At the HSE level, the Ge(P) defect (next to 1 Al and 3 Ga) in Ga2Al3N3P2 (space group R3m) (sublattice concentration 1/8) shows a N(E) within ~0.4 eV of EF of 0.072 states/eV per atom. At the LDA level, the Te(P) defect in rocksalt indium monophosphide (space group Fm-3m) (sublattice concentration 1/27) (remark: doubtful) shows a N(E) within ~0.4 eV of EF of 0.417 states/eV per atom. According to r2SCAN+rVV10, CdZn5S5Se (space group Cm) has a calculated largest spacing between adjacent energy levels near the Fermi level of 1.875 eV and a calculated HOMO-LUMO gap of 1.875 eV. According to r²SCAN, the neutral Hf(Ir) defect in Sc2HfIr2 (space group P-3m1) (45-atom supercell) has a N(E) within ~0.4 eV of EF of 0.604 states/eV per atom. At the r²SCAN level, In4GaTe3Se2 (010) (space group R3m) (6.3 Å thick) (remark: doubtful: it includes the strain energy of another functional's geometry) shows a surface energy σ of 0.24 J m⁻². According to BLYP, the (110) surface of CaIrO3 (space group Cmcm) (12.1 Å film) (remark: doubtful: it includes the strain energy of another functional's geometry) has a surface energy σ of 1.43 J m⁻². At the PBEsol+DMFT level, a 2D sheet of Ti2ZrMoSe8 shows a maximum PM-phase persistent d-shell moment of 1.415 μ_B and a largest instantaneous d-shell magnetic moment of 2.196 μ_B. At the LDA level, PdCu2Sn4 (10-11) (space group R-3m) (3.7 Å thick) shows a work function φ of 4.51 eV. At the HSE level, Cd substituting for Pd (site 1 of 4) in CrPd9Ag2 (space group P4/mmm) (1 in 18) (remark: not the ground state; doubtful) shows a total spin magnetic moment of the cell of 4.819 μ_B. At the GGA-PBEsol level, ZrCoC (space group P-62m) shows a volume per atom of 11.1 Å³/atom. At the PET-MAD-S 1.6 (machine-learned potential) level, a sheet of NbSn2S6 (space group C2/m) (1 layer) (remark: doubtful: it includes the strain energy of another functional's geometry) shows an E_f of -0.68 eV per atom. According to HSE, MnFe3PdNi (space group Pm) has a N(E) within ~0.4 eV of EF of 0.330 states/eV per atom and a spin polarisation in the vicinity of the Fermi level of -29.26 %. At the GGA-PBEsol level, S substituting for C (site 1 of 2) in V4GaC3 (space group P63/mmc) (5.56% S) shows a N(E) within ~0.4 eV of EF of 0.459 states/eV per atom. At the HSE level, PtSi3P2 (space group P1) shows a calculated largest spacing between adjacent energy levels near the Fermi level of 1.013 eV and a calculated HOMO-LUMO gap of 1.013 eV. At the r²SCAN level, the Sb(Mg) defect in pyrite-type magnesium dioxide (sublattice concentration 1/16) shows a lattice constant a of 4.890 Å, an average distance from the dopant site to its 6 nearest neighbors of 2.265 Å and a volume change per atom of 3.489 %. At the r²SCAN level, the Cl(S) defect in Mg3ZnS4 (space group P-43m) (sublattice concentration 1/16) shows a lattice constant a of 5.631 Å, an average distance from the dopant site to its 4 nearest neighbors of 2.656 Å and a volume change per atom of 1.981 %.